{"formula": "monoclinic HfO2", "sg": "P21/c", "case": "Ta on Hf's site, net spin 1 μB at charge 0 and 2 μB at charge -1", "xc": "HSE06", "remark": "the host also self-traps holes; such energies were too low in their lab check", "vertical PL energy, valence band hole captured by the defect at q = -1 [eV]": 4.36}
{"formula": "4H-SiC", "sg": "P63mc", "case": "interstitial Ir, net spin 1 μB at charge +2 and 0 μB at charge +1, in a metastable form at charge +2", "xc": "HISS", "remark": "one charge is never the lowest (negative U); such values missed their lab check", "E_em for electron capture at q = +2 (vertical, if radiative) [eV]": 2.63, "vertical electron photoionization energy of the defect in charge state +1 [eV]": 3.61, "vertical PL energy, valence band hole captured by the defect at q = +1 [eV]": 0.07, "vertical photoionization energy for hole emission from charge state +2 [eV]": 1.06}
{"formula": "alpha-quartz SiO2", "sg": "P3221", "case": "Sb on Si's site, net spin 1 μB at charge 0 and 0 μB at charge -1, in a metastable form at charge 0", "xc": "HISS", "remark": "such values missed their lab check", "E_em for electron capture at q = 0 (vertical, if radiative) [eV]": 2.44, "vertical electron photoionization energy of the defect in charge state -1 [eV]": 5.63, "vertical PL energy, valence band hole captured by the defect at q = -1 [eV]": 3.34, "vertical photoionization energy for hole emission from charge state 0 [eV]": 6.54}
{"formula": "β-silicon nitride", "case": "Ge_N defect, on N bonded to 3 Si at 1.73 Å on average, magnetization 0 μB per cell at charge +3 and 1 μB per cell at charge +2, not the lowest-energy form at charge +3", "xc": "HSE06", "remark": "a lower electronic state was found; one charge is never the lowest (negative U); such energies were too low in their lab check", "E_em for electron capture at q = +3 (vertical, if radiative) [eV]": 3.77, "vertical photoionization energy for hole emission from charge state +3 [eV]": 2.00}